Calculated properties

Within r²SCAN+rVV10, LiCu3Se2 in C2/m, No. 12 is found to have a magnetic moment of 0.00 μB per atom.
Within HSE06, Zn3BeTe4 in I-42m, No. 121 is found to have a magnetic moment of 0.00 μB per atom.
Within PBEsol, Li2Pd3PtH2 in P4/mmm, No. 123 is found to have a magnetic moment of 0.00 μB per atom.
Within r²SCAN+rVV10, demicheleite-(Br) (bismuth sulfobromide) in Pnma, No. 62 is found to have a magnetic moment of 0.00 μB per atom.
Al2S3 in R-3c was studied in r2SCAN, where its magnetic moment equals 0.00 μB per atom.
BaPdO2 in Cmcm, No. 63 was studied in r2SCAN, where its magnetic moment equals 0.00 μB per atom.
Within r²SCAN+rVV10, LiSnP in R-3m is found to have a magnetic moment of 0.00 μB per atom.
TiAl4C4 in R-3m, No. 166 was studied in r2SCAN, where its magnetic moment equals 0.00 μB per atom.
Within r²SCAN+rVV10, NaCl-type tin telluride is found to have a magnetic moment of 0.00 μB per atom.
AuBi in P63/mmc, No. 194 was studied in r2SCAN, where its magnetic moment equals 0.00 μB per atom.
Cs2NiSb2 in Cmmm, No. 65 was studied in r²SCAN+rVV10 (remark: the magnetic order is undecided), where its magnetic moment equals 0.00 μB per atom.
Within r²SCAN+rVV10, KAuO2 in Pmmm is found to have a magnetic moment of 0.00 μB per atom.